First-principles data

r2SCAN run on Fe2NiCuN [P4/mmm] finished: magnetization = 1.27 T, spin polarization at E_F = -63 %
r2SCAN run on Ba2Zn2Ge [C2/m, monoclinic] finished: magnetization = 0.013 T, spin polarization at E_F = -12 %